Simulation summary

According to rSCAN, willemite-II Si₃N₄ (remark: doubtful: it includes the strain energy of another functional's geometry) has a relative total energy (P31c phase taken as zero) of 96.12 meV per atom.